Calculated properties

crystal; space group; system; functional; remark; result
shorted FeCAP made of (111)-oriented Pca21 ZrO2 and Ru(0001) electrodes; -; 6 cation planes thick, hcp Ru strained to fit the film, abrupt single-domain model, polarization counted from cubic fluorite, with 1/2 F added for each outermost cation at its top interface, polarized toward the top interface, at the interface that the polarization points away from; r2SCAN+rVV10; "not checked against measurements; the film became distorted at an interface"; "areal density of contacts between oxygen in the film and ruthenium in the electrode 10.9 per nm²; closest O(film)···Ru(electrode) contact 1.97 angstrom; average contact length d_avg from oxygen in the film to ruthenium in the electrode 2.17 angstrom; areal density of contacts between zirconium in the film and ruthenium in the electrode 30.6 per nm²; closest Zr(film)···Ru(electrode) contact 2.97 angstrom; average contact length d_avg from zirconium in the film to ruthenium in the electrode 3.42 angstrom"
α-cristobalite SiO2(101) with 4.9 single silanols per nm²; -; "reaction O-GaMe2* + AcOH → O-GaMe(OAc)* + CH4 (co-reactant's ligand exchange; following O-H* + GaMe3 → O-GaMe2* + CH4; the grafted Ga is bonded to one O and one OH of the surface), 1.63 nm² cell"; transition-state theory on r2SCAN+rVV10; this method missed its lab check on barriers; "log_10 r for barrier crossing from the gas phase (r in s⁻¹ per unoccupied site, p = 1 Torr, T = 200 °C) 3.9; log_10 r for barrier crossing from the gas phase (r in s⁻¹ per unoccupied site, p = 1 Torr, T = 300 °C) 3.3; log_10 r for barrier crossing from the gas phase (r in s⁻¹ per unoccupied site, p = 1 Torr, T = 400 °C) 2.9; log10 of the rate constant (s⁻¹) for reaction from the adsorbed state at 100 °C 4.0; log10 of the rate constant (s⁻¹) for reaction from the adsorbed state at 200 °C 5.8; log10 of the rate constant (s⁻¹) for reaction from the adsorbed state at 300 °C 7.0"
t-phase Hf0.5Zr0.5O2 (P42/nmc) doped with 6.25% La (cation-site basis) and 3.12% Cl (anion-site basis); -; zero external stress, random alloy modelled by one Hf15Zr15La2O62Cl2 SQS; DFT (PBEsol); "the same calculation in r2SCAN+rVV10 missed its lab check; the tetragonal cell is distorted, and is tetragonal only on average"; "average clamped static dielectric constant 29.5; smallest principal component of the clamped static dielectric tensor 23.7; intermediate principal value of the clamped static dielectric tensor 30.3; maximum principal static dielectric constant, strain-clamped 34.4"
amorphous In2O3; -; O atom (neighbours In at 2.16 Å (which has 5 O), In at 2.17 Å (5 O), In at 2.21 Å (5 O), In at 2.22 Å (6 O)), no defects, quench #6; r2SCAN ΔSCF; "not checked against measurements; a learned potential made the glass"; ΔEB(O 1s) with respect to the pristine-film O average 0.66 eV
amorphous In-Ga oxide (In:Ga = 2:1); -; "O atom (of a hydroxyl; neighbours In at 2.15 Å (which has 5 O), In at 2.20 Å (6 O), In at 2.25 Å (6 O); H at 0.986 Å; 0.99 Å from the defect) at interstitial H (charge +1; as a hydroxyl; nearest metals In at 2.5 Å, In at 2.7 Å, Ga at 2.7 Å, In at 2.7 Å and In at 2.9 Å), 1 eV broadening, energy scale calibrated to ZnO's measured peak"; LAK with a full core hole on r2SCAN geometries; "such values missed their lab check; a learned potential made the glass"; "onset energy of the oxygen K-edge NEXAFS spectrum at the 0.25 Mb level 533.91 eV; O K-edge XAS intensity-weighted average energy (IWAE, 528–548 eV) 539.44 eV; O K-edge XANES peak energy (peak 1 of 4) 535.1 eV; energy of the 2nd of 4 peaks in the O K-edge XANES 536.8 eV; energy of the 3rd of 4 peaks in the O K-edge XAS spectrum 540.0 eV; location of the 4th of 4 maxima in the O K-edge absorption cross-section 541.6 eV"
AlN; -; substitutional molybdenum impurity at the aluminum site (Mo_Al), charge 0, spin 1/2, about Cs symmetry, nucleus: Al with 4 N at 1.88 to 1.89 Å, 3.13 Å from the atom with the most spin, mean of 2 alike; hybrid DFT (HSE06); "the ground state is unsure; the isotropic part lacks core polarization"; "smallest-magnitude principal value of the ²⁷Al hyperfine tensor 14.9 MHz; intermediate-magnitude principal value of the ²⁷Al hyperfine tensor 15.2 MHz; largest-magnitude principal component of A(²⁷Al) 19.7 MHz"
Cp(ads) → cyclo[CCHCHCHCH](ads) + H(ads) on the Al-terminated (100) surface of NiAl; -; -; harmonic transition-state theory on RPBE//rev-vdW-DF2; a much lower path may exist; "log10 kf(200 °C) in s⁻¹ -3.2; log10 kf(300 °C) in s⁻¹ -0.4; log10 kf(400 °C) in s⁻¹ 1.7; common logarithm of the rate constant of the back reaction in s⁻¹ per site, at 300 °C and unit coverages 0.1"
HfO2; Pca2_1; tantalum-hydrogen pair (Ta_Hf–H_i), charge -1, spin 1/2, about C1 symmetry, nucleus: H with 1 Ta at 1.82 Å and 2 Hf at 2.02 to 2.44 Å, part of the defect, 1.82 Å from the atom with the most spin; PBEsol on HSE06 geometries; the electron may be partly the host's own; "isotropic component of the ¹H hyperfine tensor -18.8 MHz; T(¹H) (A∥ = A_iso + 2T) 6.48 MHz; atomic spin population (Voronoi partitioning) 0.052 electrons"